First-principles data

[rev-vdW-DF2] CHICO_ads on ruthenium (0001) (remark: some starts fell apart, so it may be short-lived): zero-point energy change on adsorption = 0.01 eV, net Bader charge on the adsorbate = -0.64 e, work function change on adsorption (one adsorbate per 1.02 nm²) = -0.49 eV, highest harmonic wavenumber of the adsorbate = 3030 cm-1
[rev-vdW-DF2] atomic F adsorbed on Mo(321): zero-point energy change on adsorption = 0.05 eV, net Bader charge on the adsorbate = -0.71 e, work function change on adsorption (one adsorbate per 1.11 nm²) = 0.17 eV, highest harmonic wavenumber of the adsorbate = 412 cm-1
[rev-vdW-DF2] CH₃C(CH₃)NH adsorbed on the Al-terminated Al₃Ta(110) surface: zero-point energy change on adsorption = 0.04 eV, net Bader charge on the adsorbate = -0.19 e, work function change on adsorption (one adsorbate per 1.4 nm²) = -0.96 eV, highest harmonic wavenumber of the adsorbate = 3330 cm-1
[rev-vdW-DF2] Si(CH₃)₃(N(C(CH₃)(NCH₃))(CH₃))/Co(0001): zero-point energy change on adsorption = 0.01 eV, net Bader charge on the adsorbate = -0.36 e, work function change on adsorption (one adsorbate per 1.33 nm²) = -1.38 eV, highest harmonic wavenumber of the adsorbate = 3044 cm-1
[rev-vdW-DF2] Ir(CH2CHCH2)(CO)3 adsorbed on Si-terminated IrSi(011) (axes b < a < c): zero-point energy change on adsorption = 0.04 eV, net Bader charge on the adsorbate = -1.34 e, work function change on adsorption (one adsorbate per 1.57 nm²) = -0.25 eV, highest harmonic wavenumber of the adsorbate = 3122 cm-1
[rev-vdW-DF2] SiHCl3 adsorbed on Si-terminated CoSi2(111): zero-point energy change on adsorption = 0.02 eV, net Bader charge on the adsorbate = -0.04 e, work function change on adsorption (one adsorbate per 1.12 nm²) = -0.34 eV, highest harmonic wavenumber of the adsorbate = 2235 cm-1
[rev-vdW-DF2] SiF₂I₂ adsorbed on the Si-terminated (112) surface of tetragonal MoSi₂: zero-point energy change on adsorption = 0.01 eV, net Bader charge on the adsorbate = -0.04 e, work function change on adsorption (one adsorbate per 1.24 nm²) = 0.14 eV, highest harmonic wavenumber of the adsorbate = 908 cm-1
[rev-vdW-DF2] HCN adsorbed on Mo/N-terminated β-Mo2N(001): zero-point energy change on adsorption = 0.02 eV, net Bader charge on the adsorbate = -1.18 e, work function change on adsorption (one adsorbate per 1.08 nm²) = 0.17 eV, highest harmonic wavenumber of the adsorbate = 2687 cm-1
[rev-vdW-DF2] Al(CH3)Cl2 adsorbed on Al-terminated RuAl(100): zero-point energy change on adsorption = 0.01 eV, net Bader charge on the adsorbate = -0.42 e, work function change on adsorption (one adsorbate per 1.07 nm²) = 0.62 eV, highest harmonic wavenumber of the adsorbate = 2997 cm-1
[rev-vdW-DF2] C₂H₆ on Si-terminated C54-TiSi₂(111): zero-point energy change on adsorption = 0.01 eV, net Bader charge on the adsorbate = -0.04 e, work function change on adsorption (one adsorbate per 1.36 nm²) = -0.04 eV, highest harmonic wavenumber of the adsorbate = 3005 cm-1
[rev-vdW-DF2] CH₃OH_ads on iridium (211): zero-point energy change on adsorption = 0.05 eV, net Bader charge on the adsorbate = 0.09 e, work function change on adsorption (one adsorbate per 1.09 nm²) = -0.64 eV, highest harmonic wavenumber of the adsorbate = 3432 cm-1
[rev-vdW-DF2] HMe-amd adsorbed on Ni/Si-terminated NiSi(111), HMe-amd: N,N'-dimethylacetamidine: zero-point energy change on adsorption = 0.07 eV, net Bader charge on the adsorbate = -1.35 e, work function change on adsorption (one adsorbate per 1.16 nm²) = -1.17 eV, highest harmonic wavenumber of the adsorbate = 3232 cm-1